Calculated properties

[HSE06 on r2SCAN geometries] cubic SiC (3C, F-43m) with 6.25% of the silicon atoms replaced by cadmium (3.0×10²¹ cm⁻³), periodic array of neutral dopants, at the undoped r2SCAN lattice, no spin-orbit coupling (remark: not checked against measurements; unreliable, as the coarse k-mesh may polarize the carriers falsely; its carriers are neither clearly free nor bound): spin splitting of the conduction band edge (minority minus majority) = 0.054 eV